Computed values

crystal; system; theory; remark; isotropic ¹¹⁵In hyperfine coupling [MHz]; principal ¹¹⁵In hyperfine value (smallest in size) [MHz]; principal ¹¹⁵In hyperfine value (middle in size) [MHz]; principal ¹¹⁵In hyperfine value (largest in size) [MHz]
low-density amorphous InGaZnO4 (5.53 g/cm³); "In atom (neighbours O at 2.09, 2.10, 2.13, 2.19 and 2.21 Å; H at 2.23 Å; nearest metal Ga at 2.95 Å; 2.23 Å from the defect) at an O vacancy holding two H (charge +1; as two H on metals; the missing O was bonded to 2 In, 1 Ga and 1 Zn; nearest metals Ga at 1.7 Å, Zn at 2.0 Å, In at 2.6 Å, In at 2.9 Å and Ga at 3.1 Å)"; LAK on r2SCAN geometries; "a learned potential made the glass; the structure isn't a minimum in HSE06; the isotropic part lacks core polarization; this form is never the stable one in HSE06"; -64.2; -52.1; -65.7; -75.0